- XeF$_2$ adsorbed on Cl-terminated Si(111), with one Cl on each top Si atom, coverage 0.87 per nm², intact: r2SCAN+rVV10 (remark: not checked against measurements; at best metastable, as a reacted form is lower in r2SCAN+rVV10) ΔE$_{ads}$ (negative means binding) -0.22 eV
- SiH3N(CH3)2 adsorbed on Si-terminated tetragonal MoSi2(112) precovered with 4.0 N(CH3)2 per nm², 1.24 nm² cell: optB88-vdW//rev-vdW-DF2 (remark: the same calculation in rev-vdW-DF2 missed its lab check on clean surfaces) binding energy to the surface (negative if bound) -0.52 eV
- NH$_2$ on clean β-Si$_3$N$_4$(10$\bar{1}$0), coverage 0.76 per nm², intact: ωB97M-V//r2SCAN+rVV10 (remark: not checked against measurements; a bond of the surface opens) ΔE$_{ads}$ (negative means binding) -4.28 eV
- bare m-ZrO$_2$($\bar{1}$11) with adsorbed HCHO, coverage 0.75 per nm², intact: rev-vdW-DF2//r2SCAN+rVV10 (remark: a bond of the surface opens) ΔE$_{ads}$ (negative means binding) -1.61 eV
- adsorbed cyclo[CH(SiI$_3$)CHCHCHCH] on the Si-terminated Mo$_5$Si$_3$(110) surface: r2SCAN+rVV10//rev-vdW-DF2 (remark: the same calculation in rev-vdW-DF2 missed its lab check; some starts fell apart, so it may be short-lived) binding energy to the surface (negative if bound) -2.02 eV, ΔE$_{form}$ (ref. HI(g), SiH$_4$(g), CH$_4$(g), H$_2$(g)) 2.47 eV
- SiH3Cl adsorbed on Si-terminated C54-TiSi2(111) precovered with 1.7 C6H6 per nm², 1.82 nm² cell: r2SCAN+rVV10//rev-vdW-DF2 (remark: the same calculation in rev-vdW-DF2 missed its lab check on clean surfaces; a pose with a barely broken bond is lower; an adsorbed state may be short-lived) binding energy to the surface (negative if bound) -0.55 eV
- adsorbed MoBr$_4$ on Mo(110) with preadsorbed O at 10.7 atoms/nm², 1.12 nm² cell: r2SCAN+rVV10//rev-vdW-DF2 (remark: the same calculation in rev-vdW-DF2 missed its lab check on clean surfaces; a bond is so stretched that an adsorbate may be little more than its pieces; the layer rearranges into a higher form than its reference, and a lower one may exist; it may split as it lands; the layer has a lower arrangement that the search missed) binding energy to the surface (negative if bound) -3.26 eV
- (dimethylamino)trimethylsilane adsorbed on clean Nb(110), coverage 0.81 per nm², intact: rev-vdW-DF2 (remark: the same calculation in r2SCAN+rVV10 missed its lab check) ΔE$_{ads}$ (negative means binding) -0.93 eV